crystal & symmetry & case & theory & remark & result \\
\hline
amorphous indium-zinc oxide (1:1 In:Zn) & - & In atom (bonded to 5 O at 2.00 to 2.42 Å), undefected host, quenched structure no. 3 & r²SCAN with semicore states & such values missed their lab check, which had only other elements; a learned potential made the glass & C_Q(¹¹⁵In) -315 MHz \\
amorphous HfO2 and amorphous SiO2 between TiN(001) electrodes with 1.7 more O per nm² & - & O atom (bonded to 2 Hf at 1.97 Å with an angle of 157°; 3.2 Å from the defect's centre; 4.5 Å into the amorphous HfO2 from the electrode's outer plane) at Al on Hf's site (2.4 Å into the amorphous HfO2 from the electrode's outer plane) in a stack & PBEsol ΔSCF on r²SCAN geometries & atoms' shifts narrowly missed their lab check; one small model of the interface; includes a wider rearrangement of the stack & O 1s CLS vs. the same atom with the defect absent -0.54 eV; initial-state contribution to the O 1s core-level shift relative to the same atom without the defect -0.54 eV; final-state contribution to the O 1s core-level shift relative to the same atom without the defect 0.00 eV \\
the aqueous cleavage of the Si-N bond of Si(NH2)2F-NHSiH3 (a cluster model of silicon nitride) by OH⁻ & - & 1 further explicit water, etchant at 1 mol/L, associative path & LC-ωPBE-D3(BJ)/SMD//B3LYP-D4 & this method missed its lab check; the change with temperature is unreliable; with so few waters the separated reactants lie too high, so the etchant seems too reactive; ωB97M-V's Si-N barriers are far below those from measured etch rates & log10(k_Eyring/s⁻¹) per bond at 80 °C with 1 mol/L etchant 5.0 \\
MoP & P-6m2 & free-standing 0.95 nm diameter [2-1-10] nanowire, 16 atoms per repeat, as Mo8P8 & r²SCAN & magnetic here, unlike the bulk, perhaps spuriously & max. site magnetic moment 0.98 μB; lowest site magnetic moment (largest moment taken as positive) -0.21 μB; sum of local magnetic moments per 16-atom cell 1.26 μB \\
*CH3C(CH)CHC(CH2)CH3 → *CH3C(CH)CHC(CH)CH3 + *H over Ru(10-15) & - & - & harmonic transition-state theory on rev-vdW-DF2 & this method missed its lab check on barriers & base-10 logarithm of the forward reaction rate constant in s⁻¹ at 200 °C 9.5; base-10 logarithm of the forward reaction rate constant in s⁻¹ at 300 °C 10.1; base-10 logarithm of the forward reaction rate constant in s⁻¹ at 400 °C 10.5; base-10 logarithm of the per-site reverse rate constant in s⁻¹ at 300 °C and unit coverages 6.6 \\
gas-phase dissociative ionization e⁻ + benzotriazole → C6H4N3 (SMILES c1ccc2c(c1)[N]N=N2) + H⁺ + 2 e⁻ & - & - & CCSD(T)//ωB97X-D3(BJ) & - & thermochemical threshold Eth(0 K) 18.02 eV \\
an extra Be atom in amorphous SiO2 & - & charge +1, Fermi level at mid-gap, mean over cells' lowest sites & DD-PBE0 on r²SCAN geometries & not checked against measurements; a learned potential made the glass; charge or spin leaves the guest in some cells & dissolution energy with respect to a free Be atom -2.87 eV \\
β-SiC & - & Si-site Na (Na_Si) & HSE06 & a further charge may be stable; a charge may not be stable & minimum stable charge state -2 e \\
amorphous indium-gallium oxide (1:1 In:Ga) & - & In atom (bonded to 6 O; 2.75 Å from the defect) at an O vacancy holding one H (charge +1; as H on metal; the missing O was bonded to 3 In and 1 Ga; nearest metals Ga at 1.9 Å, In at 2.2 Å, In at 2.5 Å, In at 2.8 Å and In at 3.2 Å) & r²SCAN & such values missed their lab check, which had only other elements; a learned potential made the glass & C_Q(¹¹⁵In) -187 MHz; EFG asymmetry parameter η 0.51 \\
InGaZnO4 in the amorphous state & - & O atom (bonded to 1 In and 3 Zn; 2.65 Å from the defect) at an O vacancy holding one H (charge +1; as H on metal; the missing O was bonded to 1 In and 3 Zn; nearest metals Zn at 1.9 Å, Zn at 2.0 Å, In at 2.0 Å, Zn at 2.8 Å and Zn at 3.3 Å) & LAK on r²SCAN geometries & such values missed their lab check; a learned potential made the glass; includes a lasting rearrangement of the glass; the sign means little, as η is near 1 & ¹⁷O quadrupolar coupling constant C_Q -1.39 MHz \\
an isolated pair of neutral Ru and I atoms & - & lowest electronic state found, classical scattering by the repulsive part of the potential, by centre-of-mass energy & scalar-relativistic LDA & not checked against measurements & diffusion cross section at 100 eV 5.35 Å²; diffusion cross section at 300 eV 3.49 Å²; diffusion cross section at 1000 eV 1.95 Å²; diffusion cross section at 3000 eV 1.06 Å² \\
gaseous Sn(hmds) & - & name: (bis(trimethylsilyl)amido)tin & PBE0-D3(BJ)//ωB97X-D3(BJ) & not checked against measurements & vertical ionization potential 6.07 eV; adiabatic ionisation potential (AIP) 5.70 eV; EA_vert 0.83 eV; EA_ad 1.13 eV; VDE of the anion 1.31 eV \\